Calculated properties

rSCAN run on Fe9 Ge8 Re1 [P-62m], widely separated impurity pair finished: density of states within about 0.4 eV of the Fermi energy = 0.587 states/eV per atom, spin polarization around the Fermi energy = -5.93 %, total magnetic moment per cell = 39.57 μB, largest local magnetic moment (spin contribution) = 2.391 μB
r²SCAN+SOC run on Ir3 Zn7 [C2/m], (100) slab, 13.3 Å thick film finished: density of states within about 0.2 eV of the Fermi energy = 0.312 states/eV per atom
GGA-PBEsol run on Cu4 Ni2 Y1 [I4/mmm], (101) slab, 7.6 Å thick film finished: electron work function = 4.71 eV
r²SCAN run on Cr1 In2 Se4 [Imma], neutral indium on the chromium site (In_Cr), calculated in a cell of 28 atoms finished: density of states within about 0.4 eV of the Fermi energy = 0.312 states/eV per atom, spin polarization around the Fermi energy = 30.07 %, total magnetic moment per cell = 11.42 μB, largest local magnetic moment (spin contribution) = 3.608 μB
HSE run on In2MnTeO8 [Cmmm] finished: largest local magnetic moment (spin contribution) = 2.780 μB
r²SCAN+D3(BJ)-ATM run on thortveitite-type indium disilicate, rhodium-on-indium substitution (Rh_In), 1 of 8 replaced finished: energy of substitution = 3.52 eV
r²SCAN+D3(BJ) run on WMoSe2Te2 [C2/m], sheet, 2 layers finished: E_vac − E_CBM = 3.44 eV
OFR2 run on Ge1 Ta5 [Cmmm] (remark: doubtful: it includes the strain energy of another functional's geometry) finished: E_form = -0.10 eV atom⁻¹